LAK on r²SCAN geometries run on amorphous InGaZnO4 (cooled at 270 K/ps), Ga atom (bonded to 4 O; 2.77 Å from the defect) at interstitial H (charge -1; as a hydroxyl; nearest metals Zn at 2.5 Å, Ga at 2.6 Å, Zn at 2.6 Å, Ga at 2.8 Å and In at 2.8 Å) (remark: such values missed their lab check; a learned potential made the glass; it may ionize in a larger cell; metals trap two of the electrons, and in HSE06 such forms are almost never as stable as charge +1) finished: quadrupole coupling C_Q of ⁷¹Ga = -19.9 MHz